Calculated properties

## SiCl(CH3)3 adsorbed on Mo(110)
rev-vdW-DF2 results
minimum bond length from adsorbed-species chlorine to surface molybdenum: 2.64 Å
length of the longest C-Si bond within the adsorbed species: 1.87 Å
d(Si–Cl) in the adsorbate: 2.16 Å

## HCl on Mo/N-terminated β-Mo₂N(001)
rev-vdW-DF2 results
remark: some starts fell apart, so it may be short-lived
minimum bond length from adsorbed-species chlorine to surface molybdenum: 2.69 Å
d(Cl–H) in the adsorbate: 1.31 Å